amorphous In2O3, In atom (bonded to 6 O; 3.67 Å from the defect) at an O vacancy (charge 0; the missing O was bonded to 4 In; nearest metals In at 1.7 Å, In at 2.0 Å, In at 2.3 Å, In at 2.7 Å and In at 3.4 Å); HSE06 on r2SCAN geometries (remark: such values missed their lab check, which had only other elements; a learned potential made the glass); ¹¹⁵In NMR quadrupolar coupling parameter C_Q: 138 MHz